Computed values

[rev-vdW-DF2] Nb2Si2Ge3C (Fmm2) (remark: doubtful: it includes the strain energy of another functional's geometry): enthalpy of formation = 0.27 eV atom⁻¹
[r2SCAN] α-zirconium: DOS near EF (about ±0.2 eV) = 0.838 states/eV per atom
[HSE06@PBE] Zn3HgCdTe5 (Cm), +2% strain applied along the [001] axis: calculated VBM–CBM gap = 1.38 eV
[PBE+U] MnScGe2O7 (Cmme): largest local spin magnetic moment μ_spin = 3.840 Bohr magnetons
[PET-OMAD-S (machine-learned potential)] Ti2MoHf3N6 (C2/m): minimum optical phonon frequency ω_min at the Γ point (imaginary modes negative) = -118.8 cm⁻¹
[EAM (force field)] L12 Pt3Ni (Pm-3m): isotropic aggregate VP = 4.348 km s⁻¹, S-wave velocity of the polycrystalline material = 1.963 km s⁻¹, θD from the mean sound velocity = 274.2 K
[r2SCAN] CoAl3 (Pm-3m) (remark: without LO-TO splitting): top zone-centre optical mode = 421 cm⁻¹
[SevenNet-0 (machine-learned potential)] B2 AuLu, (001) plane strained biaxially by +3%, remaining dimensions unchanged: energy relative to the unstrained structure = 22.42 meV per atom, half-trace of the in-plane stress tensor (compression negative) = 5.072 GPa
[LAK] ordered W0.8Mo0.2N (Cm): DOS near EF (about ±0.2 eV) = 0.502 states/eV per atom
[PBE] TiHf (Pmm2): DOS near EF (about ±0.2 eV) = 0.887 states/eV per atom
[PBE] PtBeS3 (Cmcm), under 4 GPa pressure (remark: doubtful): DOS near EF (about ±0.2 eV) = 0.089 states/eV per atom
[PBE+U] Rb5Fe3O6 (I-42d): lattice constant a = 8.795 Å, c-axis lattice parameter = 15.07 Å
[PBEsol] TaV2WO8 (Cmm2) (remark: not the ground state): crystal density = 7.794 g/cm3, average nearest-neighbour interatomic distance = 1.937 Å, lattice constant a = 6.602 Å, unit-cell edge length b = 6.680 Å, c-axis lattice parameter = 5.745 Å, mean V-site bond distance (CN = 6) = 1.969 Å
[PBEsol] ordered W0.5Mo0.5O3 (P4/n), +1% strain applied along the [100] axis: me* = 0.24 mₑ
[PBE] Al2ScInN4 (P3m1), +2% (10-10) biaxial strain: me* = 0.26 mₑ
[SevenNet-0 (machine-learned potential)] MnVZr (Imma): Hill shear modulus = 17.04 GPa, isotropic Young's modulus in the Voigt–Reuss–Hill (VRH) scheme = 49.50 GPa
[PBEsol] titanium orthosilicate (C2), -1% (010) biaxial strain (remark: doubtful): me* = 1.99 mₑ
[PBE+U] Mn2Gd5C6 (R-3m): lattice constant a = 5.461 Å, c-axis lattice parameter = 23.32 Å
[PET-OMAD-S (machine-learned potential)] Ge2ScSb3Te4Se4 (Cm): minimum optical phonon frequency ω_min at the Γ point (imaginary modes negative) = -85.01 cm⁻¹
[PBE+U] NiHg2OF4 (Cmc2_1): enthalpy of formation = -1.56 eV atom⁻¹
[PET-OMat-S (machine-learned potential)] Be3CdS2Se2 (R3m): B0 = 66 GPa
[PET-OMAD-S (machine-learned potential)] CrWO6 (P2_1): atomic volume = 13.0 Å³ per atom
[HSE06] VInC2 (P6_3mc): calculated minimum direct band gap = 1.970 eV
[rev-vdW-DF2] aluminum thiophosphate (P-42c), +1% (001) biaxial strain: minimum optical phonon frequency ω_min at the Γ point (imaginary modes negative) = 67.77 cm⁻¹